DFT results

Crystal, Symmetry, Case, observed, Method, Remark, Result
Ga₃Al₂AsSb₄, Imm2, "neutral V_Sb (site 1 of 4), relative to the pure elements, supercell of 50 atoms", -, r2SCAN+D3(BJ), doubtful: it includes the strain energy of another functional's geometry, E_form 3.57 eV
ordered Mg₀.₅Hg₀.₅S, P4/mmm, -, -, PBE, -, formation enthalpy -0.66 eV per atom
strontianite (SrCO₃), Pnma, "(001) slab, 8.4 Å thick", -, PBEsol, -, surface energy 0.62 J m⁻²
PtPdTe₂S₂, Pm, -, -, r2SCAN+rVV10, -, D(E) averaged from about 0.4 eV below to about 0.4 eV above E_F 0.330 states/eV per atom
hexagonal close-packed Zr (101̄1), -, 12.1 Å thick, "Zr (α (hcp), P63/mmc): mean surface energy 1.9 J/m²", LDA, -, surface energy 1.82 J m⁻²
NbWS₄, P6̄m2, "Sc_Nb, 25% Sc-doped", -, optB88-vdW, "doubtful: the average over energy may be far from the value at the Fermi level itself, and can even change the other way", D(E) averaged from about 0.4 eV below to about 0.4 eV above E_F 0.281 states/eV per atom
Hf2N2O, C2/m, "neutral Hf vacancy (next to 4 N and 3 O), 30-atom cell", -, PW91, -, net spin magnetization integrated over the cell 2 μB; maximum spin magnetic moment on a single atom 0.445 μB
ordered Sb₂Se₀.₅Te₂.₅, Cm, -, -, PBE, -, frequency of the lowest Γ-point optical mode (negative values denote imaginary frequencies) 33.41 1/cm